Computed values

r2SCAN on r2SCAN+rVV10 geometries gives reacted CF2 (split into CF (on Al and O) and F (on Al)) on bare amorphous Al2O3 (coverage 0.90 per nm²) (remark: one small patch, and a learned potential made the glass; other products may be lower) an adsorbate-induced vacuum level shift relative to the adsorbate-free surface of 0.41 eV.

r2SCAN on r2SCAN+rVV10 geometries gives adsorbed atomic O on hydroxylated monoclinic HfO2(-111), with 2.3 terminal OH, 2.3 bridging OH and 2.3 H2O per nm² (coverage 0.76 per nm²) an adsorbate-induced vacuum level shift relative to the adsorbate-free surface of 0.04 eV.

r2SCAN on r2SCAN+rVV10 geometries predicts that reacted HBr (split into Br (on Si) and H (on N)) on clean β-Si3N4(10-10) slab (coverage = 0.76/nm2) (remark: other products may be lower) has an adsorbate-induced vacuum level shift relative to the adsorbate-free surface of -0.16 eV.

r2SCAN on r2SCAN+rVV10 geometries predicts that intact adsorbed H2O2 on Si(100)-2×1 surface saturated with H–Si–Si–OH dimers, all oriented the same way within a row (coverage = 0.85/nm2) (remark: the surface is metastable, as it has a lower form; at best metastable, as a reacted form is lower) has an adsorbate-induced vacuum level shift relative to the adsorbate-free surface of 0.12 eV.

r2SCAN on r2SCAN+rVV10 geometries predicts that intact adsorbed Hf(OMe)4 on amorphous SiO2 with 4.1 F per nm² (coverage 0.69 per nm²) (remark: one small patch, and a learned potential made the glass; the surface is metastable, as it has a lower form; at best metastable, as a reacted form is lower) has an adsorbate-induced vacuum level shift relative to the adsorbate-free surface of -1.05 eV.